DFT results

[DFT-LDA] ordered Ta₀.₅Nb₀.₅N [Ama2] (remark: doubtful: it includes the strain energy of another functional's geometry): E − E(P6̄m2 order, 25% unlike pairs) = -0.118 meV/atom